| formula | case | functional | remark | ¹⁷O quadrupolar coupling constant C_Q [MHz] |
|---|---|---|---|---|
| InGaZnO4 in the amorphous phase | O atom (bonded to 1 In, 1 Ga and 1 Zn; 3.03 Å from the defect) at an O vacancy holding two H (charge +2; as one H on metal and a hydroxyl; the missing O was bonded to 1 In, 1 Ga and 1 Zn; nearest metals Zn at 1.9 Å, Ga at 2.0 Å, In at 2.5 Å, Ga at 2.7 Å and Ga at 3.1 Å) | LAK on r2SCAN geometries | such values missed their lab check; a learned potential made the glass | -3.63 |